Calculated properties

Within r2SCAN, Mn at the Zn position in rhombohedral ZnInGaO4 (R3m, #160) (ordered structure, charge state +1, 4 unpaired electrons) is found to have an off-center displacement of Mn of 0.17 Å.